Computed values

yttrium platinum phosphide (YPt8P2) (C2/m, #12), (100)-oriented surface, slab: large; RPBE; DFT-RPBE adsorption energy E_ads of S -1.628 eV
InTe-I, (100)-oriented surface; RPBE (remark: relaxed again to a volume 9% larger than its try's); DFT-RPBE adsorption energy E_ads of S 0.49 eV
Y-Pd-Al compound YPd5Al2 (I4/mmm, #139), (114)-oriented surface, slab: large; RPBE; DFT-RPBE adsorption energy E_ads of S -1.60 eV
Mn4FeGe3 (P-31m), (0001) surface, slab: large; RPBE; DFT-RPBE adsorption energy E_ads of S -1.34 eV
Ir-Cu compound IrCu3 (Pnma, #62), (010)-oriented surface; RPBE; DFT-RPBE adsorption energy E_ads of S -1.375 eV
CaMgPt2P2 (Pmc21), (102) surface, slab: large; RPBE; DFT-RPBE adsorption energy E_ads of S -1.148 eV
DyPd5Ge (P4/mmm); RPBE; DFT-RPBE adsorption energy E_ads of S -1.391 eV
Nd2Zn15Ge2 (R-3m), (10-11) surface, slab: large; RPBE (remark: relaxed again to a volume 8% larger than its try's); DFT-RPBE adsorption energy E_ads of S -1.66 eV